With r2SCAN, we obtain for hexagonal Be4ScB in P6/mmm a calculated density of 2.63 g/cm^3, an energy relative to competing phases of 161 meV atom⁻¹, an E_coh per atom of 4.44 eV/atom and a DOS at EF of 0.15 per eV per atom.
Calculations on Ti2H in Pn-3m with r2SCAN yield an atomic volume of 12.6 Å^3/atom.
With r2SCAN+rVV10, we obtain for hexagonal ZnLiP in P6_3mc a calculated density of 3.86 g/cm^3, an energy relative to competing phases of 37 meV atom⁻¹ and an E_coh per atom of 2.89 eV/atom.
Calculations on monoclinic TlAsF4 in P2_1/m with r2SCAN yield an atomic volume of 17.9 Å^3/atom.
Calculations on monoclinic LiNa2F3 in C2/m with r2SCAN yield a static relative permittivity of 8.4.
Calculations on orthorhombic In2AsSeBr in Pmn2_1 with a calculation of effective masses (r2SCAN on HSE06's structure, without spin-orbit coupling) yield a mh* along the lightest direction of 0.14 m_0, a vertical energy spacing from the valence band edge to the next band below of 0.42 eV, a smallest splitting between the lowest and next conduction bands near the conduction band minimum of 1.06 eV, a smallest energy separation to the next band among states near the valence band maximum of 0.22 eV and an average effective mass of the heavier carrier (r2SCAN) of 0.37 m_0.
Calculations on cubic BiAgCs2Br6 with an optimally tuned hybrid (PBE-based) yield a short-range HFX fraction αSR (tuned) of 42.4 % and a spatial spread of the Wannier orbital on which the hybrid functional is tuned of 1.90 Å².
With r2SCAN, of the electrons alone, at long wavelengths, we obtain for cubic Ti3Bi2Ca3O12 in Ia-3d an optical refractive index of 2.129 and an optical anisotropy Δn of 0.000.